First-principles data

Task: estimate the the study of a magnetic slab (r2SCAN) result for K2NiF4-type Ba₂RuO₄ (face: (0 0 1)).
Answer: computed energy gap for one spin direction at a magnetic metal's surface 0.00 eV